First-principles data

HSE06 fit to orders run on monoclinic RbFeO2 (P21), transition: Néel finished: θ_CW (HSE06, fit to magnetic configurations) = -1317 K
HSE06 fit to orders run on monoclinic Rb2CuPd2S4 (C2/m), transition: Néel finished: θ_CW (HSE06, fit to magnetic configurations) = 22 K
HSE06 fit to orders run on cubic Mn3CrO6 (Ia-3), transition: either finished: θ_CW (HSE06, fit to magnetic configurations) = 23 K
HSE06 fit to orders run on MnVO3-I, transition: Néel finished: θ_CW (HSE06, fit to magnetic configurations) = -145 K; vs expt.: Curie-Weiss temperature -430 K (ilmenite type (MnVO3 I), Curie-Weiss fit above 100 K, sample not entirely pure)
HSE06 fit to orders run on layered LiCrO2, transition: Néel finished: θ_CW (HSE06, fit to magnetic configurations) = -302 K; vs expt.: Curie-Weiss temperature -570 K (α-NaFeO2 type)